Task: estimate the rev-vdW-DF2 result for CCC adsorbed on Ir(211).
Answer: d_min(C–Ir), adsorbate C to surface Ir 1.91 Å and d_max(C-C) within the adsorbate 1.41 Å